{"compound": "hexagonal BaTl2 intermetallic", "space_group": "P63/mmc", "method": "DFT (r2SCAN)", "density [g/cm3]": 8.73, "signed distance to the hull of all other phases (positive above) [meV per atom]": -68, "atomisation energy per atom [eV/atom]": 2.58, "DOS at the Fermi level [per eV per atom]": 0.12}
{"compound": "rhombohedral NbSeBr", "space_group": "R3m", "method": "r2SCAN+rVV10", "V/N [Å³/atom]": 22.4}
{"compound": "monoclinic RbFeS2 (rubidium iron sulfide)", "space_group": "C2/c", "method": "r2SCAN+rVV10", "electron effective mass [m₀]": 4.72}
{"compound": "orthorhombic CsBa2LaO4 (cesium barium lanthanum oxide)", "space_group": "Cmmm", "method": "GW (G0W0@r2SCAN)", "calculated VBM–CBM gap [eV]": 3.96}
{"compound": "hexagonal Sc2TlN (scandium thallium nitride)", "space_group": "P63/mmc", "method": "DFT (r2SCAN)", "bulk resistivity at room temperature [micro-ohm cm]": 21.7}
{"compound": "cubic LiOs2Si (lithium osmium silicide)", "space_group": "Fm-3m", "method": "DFT (r2SCAN)", "calculated VBM–CBM gap [eV]": 0.00}
{"compound": "orthorhombic K2Au3 intermetallic", "space_group": "Immm", "method": "r2SCAN+rVV10", "formation energy from the elements [eV/atom]": -0.31}
{"compound": "trigonal CoNiSnSb (cobalt nickel tin antimonide)", "space_group": "P3m1", "method": "DFT (r2SCAN)", "net spin moment [μB/atom]": 0.00}
{"compound": "monoclinic diphosphorus trisulfide", "space_group": "C2", "method": "r2SCAN+D4", "net spin moment [μB/atom]": 0.00}
{"compound": "trigonal GST-225", "space_group": "P3m1", "method": "r2SCAN+D4", "V/N [Å³/atom]": 30.6}
{"compound": "YCu", "space_group": "Cmcm", "method": "DFT (r2SCAN)", "net spin moment [μB/atom]": 0.00}
{"compound": "CsHgScSe3", "space_group": "Pnma", "method": "r2SCAN+rVV10", "density [g/cm3]": 5.72, "signed distance to the hull of all other phases (positive above) [meV per atom]": 51, "atomisation energy per atom [eV/atom]": 3.61}
{"compound": "double perovskite Ba2LuSbO6", "method": "DFT (r2SCAN)", "remark": "without LO-TO splitting", "maximum zone-center phonon frequency (no LO-TO splitting) [cm^-1]": 757}
{"compound": "monoclinic PbHClF2", "space_group": "P21/m", "method": "DD-r2SCANH with spin-orbit coupling", "difference between the lowest direct and fundamental band gaps (E_dir − E_g) in DD-r2SCANH [eV]": 0.00}
{"compound": "cubic cesium hydride", "space_group": "Pm-3m", "method": "QSGW", "minimum direct band gap (QSGW) [eV]": 5.90, "measured": "CsH (Fm-3m): band gap = 4.4 eV (at zero pressure)"}
{"compound": "tetragonal NaTe3 (sodium telluride)", "space_group": "P4/nmm", "method": "r2SCAN+rVV10, from the optical spectrum", "Drude plasma energy ħω_p [eV]": 5.69}